[DFT (r2SCAN)] W2Ir3Ni3 (P-6m2) (remark: doubtful: it includes the strain energy of another functional's geometry): formation energy from the elements = -0.19 eV per atom
[SCAN] ZrNb2MoS8 (#156) (remark: doubtful: it includes the strain energy of another functional's geometry): formation energy from the elements = -1.18 eV per atom
[SevenNet-l3i5 (machine-learned potential)] Ru6Co6CuNi3 (#42): formation energy from the elements = 0.13 eV per atom
[r2SCAN+SOC] Sc2Ag2Cu2InGa (#115): formation energy from the elements = -0.32 eV per atom
[WC] VNi3 (#194) (remark: doubtful: it includes the strain energy of another functional's geometry): formation energy from the elements = -0.25 eV per atom
[DFT (r2SCAN)] VAg8 (#139), spins ferromagnetic (remark: doubtful: it includes the strain energy of another functional's geometry): formation energy from the elements = 0.13 eV per atom
[SevenNet-0 (machine-learned potential)] MgHf2C (#160): formation energy from the elements = -0.56 eV per atom
[DFT (LDA)] Ag5Au2SnSb (#44) (remark: doubtful: it includes the strain energy of another functional's geometry): formation energy from the elements = 0.09 eV per atom
[DFT (r2SCAN)] USn (I41/amd) (remark: doubtful: the cell isn't fully relaxed): formation energy from the elements = -0.18 eV per atom
[DFT (PBEsol)] TaNi7 (#187): formation energy from the elements = -0.15 eV per atom
[DFT (PBEsol)] Ge2Si7C (#160): formation energy from the elements = 0.21 eV per atom
[hybrid DFT (HSE06)] Ti2CoNiGe2 (Pmc21): formation energy from the elements = -0.58 eV per atom
[TM] Hf4ZrSe8Te2 (#156) (remark: doubtful: it includes the strain energy of another functional's geometry): formation energy from the elements = -1.27 eV per atom
[rev-vdW-DF2] SbP5 (#8): formation energy from the elements = 0.08 eV per atom
[hybrid DFT (HSE06)] MnFe5CoGe (P2/m), P2/m order with 32% unlike pairs (remark: doubtful: it includes the strain energy of another functional's geometry): formation energy from the elements = 0.00 eV per atom
[DFT (r2SCAN)] Lu2Pt2In (#127): formation energy from the elements = -1.19 eV per atom